{"formula": "substitutional N on an O site near the amorphous Al2O3/amorphous InGa3Zn2O8 interface", "case": "d_int = 6.3 Å (in a-InGa3Zn2O8, from interface #1)", "xc": "r²SCAN", "remark": "one site in one model; one charge is only metastable; the glass itself may hold the carrier; includes a wider rearrangement of the stack; an unsure charge correction; the same calculation in HSE06 missed its lab check", "thermodynamic charge-state transition energy (+4/+3) measured from the valence band top of amorphous InGa3Zn2O8 [eV]": 2.24, "thermodynamic charge-state transition energy (+4/-1) measured from the valence band top of amorphous InGa3Zn2O8 [eV]": 1.84}
{"formula": "substitutional C on an O site near the amorphous HfO2/amorphous InGa3Zn2O8 interface", "case": "d_int = 6.8 Å (in a-InGa3Zn2O8, from interface #2)", "xc": "r²SCAN", "remark": "one site in one model; one charge is only metastable; the glass itself may hold the carrier; includes a wider rearrangement of the stack; an unsure charge correction; its depth differs with its charge; the same calculation in HSE06 missed its lab check", "thermodynamic charge-state transition energy (+4/+3) measured from the valence band top of amorphous InGa3Zn2O8 [eV]": 2.56}